Computed values

formula  symmetry  case  theory  remark  result
Ni  Fm-3m  (111) surface, 9.9 Å film  DFT-LDA  -  mean nearest-neighbor separation 2.406 Å; height difference between the highest and lowest nuclei in the film 7.862 Å; shortest interatomic distance 2.402 Å
AgCoCu$_{3}$  Imm2  (010) slab, slab thickness = 5.5 Å  DFT (PBE)  -  mean nearest-neighbor separation 2.546 Å; height difference between the highest and lowest nuclei in the film 3.916 Å; shortest interatomic distance 2.499 Å
CN$_{3}$Ti$_{4}$  P4/mmm  (110) slab, slab thickness = 8.5 Å  DFT (PBE)  -  mean nearest-neighbor separation 2.049 Å; height difference between the highest and lowest nuclei in the film 6.609 Å; shortest interatomic distance 1.945 Å
Al$_{2}$CoCu  Cmmm  (010) slab, slab thickness = 5.6 Å  DFT-LDA  -  mean nearest-neighbor separation 2.362 Å; height difference between the highest and lowest nuclei in the film 4.295 Å; shortest interatomic distance 2.321 Å
InLiO$_{2}$  R$\bar{3}$m  (11$\bar{2}$0) slab, slab thickness = 7.9 Å  DFT (PBEsol)  -  mean nearest-neighbor separation 2.032 Å; height difference between the highest and lowest nuclei in the film 6.224 Å; shortest interatomic distance 1.903 Å
O$_{2}$Ti  -  (100) slab, thickness ≈ 9 Å, S substituted for the outermost O  DFT (PBE)  -  mean nearest-neighbor separation 1.971 Å; thickness between the outermost atoms 10.03 Å; substituent–host NN distance in the slab 2.310 Å
CdCl2-type NiI2  R-3m  sheet, 3 layers  rev-vdW-DF2  not the ground state  mean nearest-neighbor separation 2.721 Å; thickness between the outermost atoms 16.11 Å; average interlayer distance d 6.542 Å
Al$_{2}$O$_{3}$  -  (0001) slab, thickness ≈ 9 Å, Sc substituted for the outermost Al  DFT (PBEsol)  -  mean nearest-neighbor separation 1.846 Å; thickness between the outermost atoms 7.818 Å; substituent–host NN distance in the slab 1.883 Å
CuTa  R$\bar{3}$m  (10$\bar{1}$0) slab, slab thickness = 4.8 Å  DFT (PBEsol)  -  mean nearest-neighbor separation 2.568 Å; height difference between the highest and lowest nuclei in the film 3.954 Å; shortest interatomic distance 2.513 Å
BMn  -  (001) slab, thickness ≈ 8 Å, Co substituted for the outermost Mn  DFT (PBE)  -  mean nearest-neighbor separation 1.918 Å; thickness between the outermost atoms 6.883 Å; substituent–host NN distance in the slab 2.027 Å
O$_{2}$V  -  (100) slab, thickness ≈ 9 Å, Se substituted for the outermost O  DFT (PBE)  -  mean nearest-neighbor separation 1.942 Å; thickness between the outermost atoms 10.34 Å; substituent–host NN distance in the slab 2.439 Å
MoSi$_{2}$Ti  Pmn2$_{1}$  (100) slab, slab thickness = 7.9 Å  r2SCAN meta-GGA  -  mean nearest-neighbor separation 2.432 Å; height difference between the highest and lowest nuclei in the film 5.945 Å; shortest interatomic distance 2.336 Å
CoSc$_{2}$  I4/mcm  (101) slab, slab thickness = 6.3 Å  DFT (PBE)  -  mean nearest-neighbor separation 2.511 Å; height difference between the highest and lowest nuclei in the film 4.703 Å; shortest interatomic distance 2.430 Å
FeCoB  Fmmm  (110) surface, 3.5 Å film  DFT (PBEsol)  -  mean nearest-neighbor separation 1.957 Å; height difference between the highest and lowest nuclei in the film 2.450 Å; shortest interatomic distance 1.825 Å
CNTi$_{2}$  R$\bar{3}$m  (11$\bar{2}$0) slab, slab thickness = 9.1 Å  DFT (PBE)  -  mean nearest-neighbor separation 2.059 Å; height difference between the highest and lowest nuclei in the film 7.639 Å; shortest interatomic distance 1.998 Å
B2 CoFe  -  (110) slab, slab thickness = 10.0 Å  DFT (PBE)  -  mean nearest-neighbor separation 2.431 Å; height difference between the highest and lowest nuclei in the film 8.115 Å; shortest interatomic distance 2.371 Å